Within r²SCAN, Ta₈Nb₃W₂ (P-1) is found to have a mean Bader charge (Ta) of 0.17 e, a mean Bader charge (Nb) of 0.09 e and a mean Bader charge (W) of -0.83 e.

Sr₃YIn₄ (P4/mmm) was studied in r²SCAN, where its formation energy equals -0.6 eV per atom.

Within r2SCAN+rVV10, SrIrSb (C2/m) is found to have an interband ε2 (0.5 eV) of 19, an interband ε2 (0.75 eV) of 16, an interband ε2 (1 eV) of 19, an interband ε2 (1.25 eV) of 22, an interband ε2 (1.5 eV) of 21 and an interband ε2 (2 eV) of 15.

BaRhPdSn₂ (I-4m2) was studied in r²SCAN, where its permittivity at 633 nm (ε1) equals -0.56 and its permittivity at 633 nm (ε2) equals 8.0.

TiTa5Sn2 (P-4m2) was studied in r²SCAN, where its field gradient Vzz (Ti) equals -2.02 ×10²¹ V/m², its field gradient's asymmetry (Ti) equals 0.00, its quadrupole coupling size (Ti) equals 12.1 MHz, its highest NQR line (Ti) equals 2.59 MHz, its field gradient Vzz (Sn) equals -0.30 ×10²¹ V/m² and its field gradient's asymmetry (Sn) equals 0.97.

ZrTa₁₄Nb (Cmmm) was studied in r²SCAN, where its states at the Fermi level per eV per atom of its element (Zr 4d) equals 1.25, its states at the Fermi level per eV per atom of its element (Ta 5d) equals 1.14 and its states at the Fermi level per eV per atom of its element (Nb 4d) equals 1.04.

LaNi₄Pd (Cmmm) was studied in r²SCAN, where its elastic constant (C11) equals 222 GPa, its elastic constant (C12) equals 108 GPa, its elastic constant (C13) equals 105 GPa, its elastic constant (C22) equals 212 GPa, its elastic constant (C23) equals 82.8 GPa and its elastic constant (C33) equals 274 GPa.

Pt3GaSi2 (P21/m) was studied in r²SCAN, where its interband ε2 (3 eV) equals 16 and its interband ε2 (5 eV) equals 9.0.

Within r²SCAN, TaVSb₄ (Cm) is found to have a states at the Fermi level of 0.15 per eV per atom.

Within r²SCAN, LaMgAg2In2 (P-3m1) is found to have a colour CIELAB (L*) of 77, a colour CIELAB (a*) of -2, a colour CIELAB (b*) of 1 and a colour CIELAB (C*) of 2.

Sc₃MgAg₂ (P4/mmm) was studied in r²SCAN, where its unscreened plasma energy of free electrons equals 4.22 eV, its least unscreened plasma energy over polarisations equals 3.80 eV, its lowest plasmon equals 11.53 eV, its plasmonic quality −ε1/ε2 at 633 nm equals 0.33, its sunlight absorbed by an opaque piece equals 43 % and its daylight through a 10 nm film equals 40 %.

Within r²SCAN, Y₃NpPu₂N₆ (C2/m) is found to have a nearest neighbours (Np–N) of 2.44 Å, a nearest neighbours (Pu–N) of 2.46 Å and a nearest neighbours (Y–N) of 2.46 Å.

Ba₂Mg₄In₃Al (P-4m2) was studied in r²SCAN, where its colour CIELAB (L*) equals 76, its colour CIELAB (a*) equals 1, its colour CIELAB (b*) equals -3 and its colour CIELAB (C*) equals 3.

Within r²SCAN, Nd3Si2O8Cl (C2/c) is found to have a bulk modulus of 118 GPa.

Within r²SCAN, YCo₂GeP (I4mm) is found to have a formation energy of -0.8 eV per atom.

Within r²SCAN, Mg₅TiZn₆ (Cmmm) is found to have an elastic constant (C11) of 137 GPa, an elastic constant (C12) of 5.7 GPa, an elastic constant (C13) of 60.0 GPa, an elastic constant (C22) of 127 GPa, an elastic constant (C23) of 59.1 GPa and an elastic constant (C33) of 78.5 GPa.

Mn₂Co₄GaSi (R-3m) was studied in r²SCAN (remark: metallic, and in good metals electrons carry most of the heat), where its bulk over shear modulus equals 1.84, its longitudinal sound speed equals 6.74 km/s, its transverse sound speed equals 3.79 km/s, its mean sound speed equals 4.21 km/s, its Debye temperature equals 562 K and its minimum lattice thermal conductivity equals 1.6 W/(m K).

Within r2SCAN shifted to the HSE06 gap, PbCd₄O₅ (I4/m) is found to have a calculated onset above band gap of 1.17 eV, an onset of direct absorption at 10 per μm of 2.67 eV, a direct absorption at 589 nm of 0.00 per μm and an efficiency of an ideal solar cell 0.5 μm thick by direct absorption of 4.6 %.

C₁₄H₁₀CdN₁₂S₂ (P2₁/c) was studied in r2SCAN+rVV10, where its hole mass (along c) equals 2.1 m_e and its hole mass (along b) equals 4.2 m_e.

Within r²SCAN, BaPd (Cmcm) is found to have a unscreened plasma energy of free electrons of 1.68 eV, a least unscreened plasma energy over polarisations of 1.42 eV, a lowest plasmon of 5.86 eV, a sunlight absorbed by an opaque piece of 53 %, a daylight through a 10 nm film of 38 % and a width of hyperbolic range of 0.00 eV.

Within r2SCAN+U+rVV10, KMnAsCl6 (P312) is found to have a volume of 27 Å³ per atom.

Within r²SCAN, Ba₂Pt₄AgGe₃ (P-4m2) is found to have a width of hyperbolic range of 0.00 eV and a mean interband ε2 from 800 to 2500 nm of 30.

Within r²SCAN, Ti₃Mo₂Pt (P4/mmm) is found to have a width of hyperbolic range of 0.00 eV and a mean interband ε2 from 800 to 2500 nm of 58.

Within r²SCAN, Sr₈AgZn₂ (C2/m) is found to have a mean Bader charge (Sr) of 0.94 e, a mean Bader charge (Ag) of -2.55 e and a mean Bader charge (Zn) of -2.50 e.

Within r²SCAN, ZrNi₂Zn (Fm-3m) is found to have a colour CIELAB (L*) of 76, a colour CIELAB (a*) of -2, a colour CIELAB (b*) of 7 and a colour CIELAB (C*) of 8.

Within r²SCAN, Nb₂RhAu₂ (Immm) is found to have a plasma frequency of 4.79 eV, a rms Fermi velocity of 4.95 ×10⁵ m/s, a resistivity times mean free path of 11.3 ×10⁻¹⁶ Ω m², a lowest plasma frequency of 3.24 eV, a highest plasma frequency of 6.17 eV and a resistivity times mean free path along best axis of 6.61 ×10⁻¹⁶ Ω m².

Within r²SCAN, LaHfTaIr2 (I-4m2) is found to have a mean Bader basin volume (La) of 22.2 Å³, a mean Bader basin volume (Hf) of 14.3 Å³, a mean Bader basin volume (Ta) of 16.5 Å³ and a mean Bader basin volume (Ir) of 27.8 Å³.

C₈H₂Cl₂N₂O₂ (Pnma) was studied in r2SCAN+rVV10, where its electron effective mass equals 2.50 electron masses.

C8H18N4O6 (P21/c) was studied in r2SCAN+rVV10 shifted to the HSE06 gap, where its refractive index at 589 nm (at 14° from a) equals 1.51, its refractive index at 589 nm (along b) equals 1.62 and its refractive index at 589 nm (at 26° from c) equals 1.68.

Zr₄AgZn (P4/mmm) was studied in r²SCAN, where its nearest neighbours (Zr–Zn) equals 2.91 Å and its nearest neighbours (Zr–Ag) equals 3.03 Å.

Ho5Ir4Si10 (P4/mbm) was studied in r²SCAN, where its states at the Fermi level per eV per atom of its element (Ho 5d) equals 0.45, its states at the Fermi level per eV per atom of its element (Ir 5d) equals 0.32 and its states at the Fermi level per eV per atom of its element (Si 3p) equals 0.23.

Within r²SCAN, TlAl₃(BO₃)₄ (R32) is found to have a field gradient Vzz (Tl) of -6.09 ×10²¹ V/m², a field gradient's asymmetry (Tl) of 0.00, a field gradient Vzz (Al) of -0.31 ×10²¹ V/m², a field gradient's asymmetry (Al) of 0.53, a quadrupole coupling size (Al) of 1.10 MHz and a highest NQR line (Al) of 0.315 MHz.